[rev-vdW-DF2] reaction Mo(C6H6)* → Mo(cyclo[CCHCHCHCHCH])* + H* on Mo/Si-terminated tetragonal MoSi2(110) (remark: this method puts whole depositions too far uphill): reaction energy (each species adsorbed separately) = 0.50 eV
[RPBE//rev-vdW-DF2] CH3OH* → CH3* + OH* on PF3-precovered Ir(111) (2.9 PF3/nm²), lateral cell area: 1.03 nm² (remark: not checked against measurements): reaction energy (each species adsorbed separately) = 0.16 eV
[RPBE//rev-vdW-DF2] the reaction O2* → 2 O* on Rh(211) precovered with 1.7 (Cp) per nm², 1.78 nm² cell (remark: not checked against measurements; it may split as it lands; the search may have missed a lower arrangement of the layer): reaction energy (each species adsorbed separately) = -2.39 eV
[rev-vdW-DF2] dissociation of adsorbed CH3NCH into adsorbed CH2NCH and H on Pt(111) (remark: not checked against measurements): reaction energy (each species adsorbed separately) = 0.25 eV
[RPBE//rev-vdW-DF2] the reaction Hf(HN(CH3)2)CpN* → HfCpN* + HN(CH3)2* on Hf/N-terminated HfN(100) (remark: this method puts whole depositions too far uphill): reaction energy (each species adsorbed separately) = -0.19 eV
[rev-vdW-DF2] adsorbed NH3 + adsorbed O → adsorbed NH2 + adsorbed OH on Al-terminated Ni2Al3(10-11) (remark: not checked against measurements): reaction energy (each species adsorbed separately) = -0.18 eV
[r2SCAN+rVV10] SiO2(0001) (α-quartz) with a surface hydroxyl density of 9.7 nm⁻² in the form of geminal silanols, etch step (*O)SiF3 + HF(g) + NH3(g) → *OH + NH3(g) + SiF4(g) (HF breaking the last Si-O back bond, with NH3 as the proton's relay; once the site has reacted with 1 HF), A = 1.44 nm² per surface cell (remark: not checked against measurements): reaction energy (from the separated reactants to the separated products) = -0.22 eV, reaction energy (from the separated reactants to the adsorbed products, before desorption) = -1.46 eV, desorption energy of both gaseous products = 1.24 eV
[RPBE//rev-vdW-DF2] Al(C2H5)2Cl* → Al(C2H5)2* + Cl* on Al/Ru-terminated RuAl(110) (remark: this method puts whole depositions too far uphill): reaction energy (each species adsorbed separately) = -0.05 eV